Simulation summary

The (110) surface of CoPdZn2 in P4/mmm (8.2 Å film) was studied in PBEsol+DMFT, where its largest persistent d-electron local moment in the paramagnet equals 1.113 Bohr magnetons, its maximum instantaneous local moment of a d shell equals 1.579 Bohr magnetons and its effective mass enhancement equals 3.084. A neutral Li interstitial in Sr3FeN3 in P63/m (28-atom cell) was studied in PBEsol+DMFT, where its largest persistent d-electron local moment in the paramagnet equals 2.817 Bohr magnetons and its maximum instantaneous local moment of a d shell equals 3.058 Bohr magnetons.